1. amorphous gallium-zinc oxide (2:1 Ga:Zn), Ga atom (bonded to 4 O; 3.52 Å from the defect) at interstitial H (charge -1; as a hydroxyl; nearest metals Ga at 2.3 Å, Zn at 2.4 Å, Ga at 2.5 Å, Ga at 2.5 Å and Zn at 2.7 Å): LAK on r2SCAN geometries (remark: such values missed their lab check; a learned potential made the glass; metals trap two of the electrons; includes a lasting rearrangement of the glass) C_Q (e²qQ/h) of ⁷¹Ga 12.9 MHz